## Ca3 O4 Zn1 in Pm, No. 6
r2SCAN meta-GGA results
mean distance from the Ca site to its 4 nearest neighbours: 2.278 Å